{"formula": "CH₃CH₂OH* → CH₂CH₂OH* + H* on EtCp-precovered Ru(0001) (1.9 EtCp/nm²)", "case": "1.59 nm² cell", "xc": "harmonic transition-state theory on rev-vdW-DF2", "remark": "this method missed its lab check on clean surfaces' barriers", "log10 k_fwd (s⁻¹) at 200 °C": 4.0, "log10 k_fwd (s⁻¹) at 300 °C": 5.4, "log10 k_fwd (s⁻¹) at 400 °C": 6.4, "common logarithm of the rate constant of the back reaction in s⁻¹ per site, at 300 °C and unit coverages": 3.1}
{"formula": "CH₃CHCH₂* → CH₂CHCH₂* + H* on Rh(211)", "xc": "harmonic transition-state theory on rev-vdW-DF2", "remark": "this method missed its lab check on barriers", "log10 k_fwd (s⁻¹) at 200 °C": 12.0, "log10 k_fwd (s⁻¹) at 300 °C": 12.1, "log10 k_fwd (s⁻¹) at 400 °C": 12.2, "common logarithm of the rate constant of the back reaction in s⁻¹ per site, at 300 °C and unit coverages": 7.1, "log10 of the fraction of gas-phase collisions with the surface that lead to reaction at 300 °C": 0.0}
{"formula": "bond-breaking step MoOCl₄* → MoOCl₃* + Cl* on oxygen-precovered molybdenum (110), 6.2 O nm⁻²", "case": "1.12 nm² cell", "xc": "harmonic transition-state theory on RPBE//rev-vdW-DF2", "remark": "an adsorbed state may be short-lived; it may split as it lands; no saddle, as the path falls straight to the products; may be too fast, as any rise to the separated fragments isn't counted", "log10 k_fwd (s⁻¹) at 200 °C": 10.7, "log10 k_fwd (s⁻¹) at 300 °C": 11.0, "log10 k_fwd (s⁻¹) at 400 °C": 11.1}
{"formula": "CH₂OH* → HCHO* + H* on Ir(111)", "xc": "harmonic transition-state theory on optB88-vdW//rev-vdW-DF2", "remark": "the same calculation in rev-vdW-DF2 missed its lab check on barriers", "log10 k_fwd (s⁻¹) at 200 °C": 6.8, "log10 k_fwd (s⁻¹) at 300 °C": 7.8, "log10 k_fwd (s⁻¹) at 400 °C": 8.6, "common logarithm of the rate constant of the back reaction in s⁻¹ per site, at 300 °C and unit coverages": 7.1}